{"formula": "In2GaSe3", "sg": "P1", "case": "2D sheet, thickness of 2 layers", "xc": "r2SCAN", "computed band gap [eV]": 1.63}
{"formula": "hcp Ag", "sg": "P63/mmc", "case": "(0001) surface, 12.1 Å film", "xc": "PBE", "density of states within about 0.2 eV of the Fermi level [states/eV per atom]": 0.297}
{"formula": "NaBiTiSnO6", "sg": "R3", "xc": "mBJ", "mean electron effective mass [electron masses]": 0.64}
{"formula": "ZrTiO4", "sg": "P21", "xc": "r2SCAN", "lattice constant a [Å]": 4.984, "lattice constant b [Å]": 5.069, "lattice constant c [Å]": 5.159, "density [g/cm³]": 5.241, "mean distance to the nearest neighbour [Å]": 1.992, "β of the conventional cell [°]": 99.11, "measured": "ZrTiO4 (orthorhombic, Pbcn): density 5.15 g/cm³ (theoretical density from unit cell)"}
{"formula": "In2PAs", "sg": "P3m1", "case": "(11-20) surface, 8.4 Å film", "xc": "LDA", "electron affinity [eV]": 4.10}
{"formula": "AlS", "sg": "P63mc", "xc": "r2SCAN+D3(BJ)", "lattice constant a [Å]": 3.558, "lattice constant c [Å]": 31.71}
{"formula": "SrZnPF", "case": "slab model of the (100) surface, thickness: approx. 8 Å", "xc": "optB88-vdW", "ionization potential [eV]": 4.07}
{"formula": "In3PAsSb", "sg": "Imm2", "case": "(100) surface, 10.9 Å film", "xc": "HSE06", "computed band gap [eV]": 1.19}
{"formula": "IrPt3Si4", "sg": "Pm", "xc": "r2SCAN", "lattice constant a [Å]": 5.510, "lattice constant b [Å]": 3.591, "lattice constant c [Å]": 5.985}
{"formula": "ScAlN2", "sg": "R-3m", "case": "(10-10) surface, 4.4 Å film", "xc": "PET-MAD-S 1.6 (machine-learned potential)", "surface energy [J/m²]": 3.00}
{"formula": "InAlPSb", "sg": "R3m", "case": "(11-20) surface, 10.8 Å film", "xc": "PW91", "electron affinity [eV]": 4.06}
{"formula": "Al2PAs", "sg": "R3m", "xc": "PBEsol", "formation energy [eV per atom]": -0.50}
{"formula": "RePtS2Te2", "sg": "Imm2", "xc": "PBEsol", "formation energy [eV per atom]": -0.26}
{"formula": "NaAuO2", "sg": "C2/m", "case": "(100) surface, 8.9 Å slab", "xc": "PBE+D4", "ionization potential [eV]": 5.53}
{"formula": "NaLiNb2O6", "sg": "R3", "case": "V_Nb (q = 0) (site 1 of 2), cell size N_atoms = 40", "xc": "LDA", "net spin moment of the cell [μB]": 1, "largest spin moment on one atom [μB]": 0.132}
{"formula": "WMoS4", "sg": "Cm", "xc": "r2SCAN+D3(BJ)", "lattice constant a [Å]": 12.45, "lattice constant b [Å]": 3.172, "lattice constant c [Å]": 5.495, "density [g/cm³]": 6.312, "mean distance to the nearest neighbour [Å]": 2.400, "β of the conventional cell [°]": 98.46}